Computed values

When the band of the Ga-N stretch of NH bonded to Ga and Hf (mixed with the Ga-N stretch of NH2 bonded to Ga and Hf; one mode per cell) at the reacting site after the step N-H* + HfCl4 → N-HfCl3* + HCl on (101̄0) surface of GaN with one NH₂ group bonded to each outermost gallium and one hydrogen atom to each outermost nitrogen (cell area 1.0 nm²) is calculated with r2SCAN+rVV10 (remark: the product may have lower forms), the mean length of the bonds involved in the stretch is 1.889 angstrom, the bond-projected interatomic force constant in Cartesian coordinates is 11.6 eV/Å² and the assigned motion's contribution to the vibrational band is 43 %.
When a C atom (bonded to O and 2 C, and to N of the surface) of intact adsorbed hexafluoroacetylacetone (enol) on bare AlN (101̄0) substrate (1.08 nm⁻² coverage) is calculated with PBEsol ΔSCF on r2SCAN+rVV10 geometries (remark: not checked against measurements; at best metastable, as a reacted form is lower), the ΔEB(C 1s) vs. C bonded to O and 2 C in Hhfac(g) (heavy-neighbor distances 1.31, 1.36 and 1.52 Å) is -0.98 eV.